Calculated properties

compound	system	functional	remark	Bader charge of the attacked Nb [e]	Bader charge of the leaving O [e]	Bader charge of the molecule's Br [e]	Bader charge of the transferred H [e]
non-crystalline Nb₂O₅	reaction Nb-O + HBr → Nb-Br + H-O of one molecule with one Nb-O bond, TS structure for a 1.94 Å scissile bond chosen as representative, where the attacked niobium has 7 O ligands and the leaving oxygen binds 2 Nb at 166° to the bond	r²SCAN+rVV10	a learned potential made the glass; the attacked bond doesn't fully break	2.80	-1.11	-0.13	0.23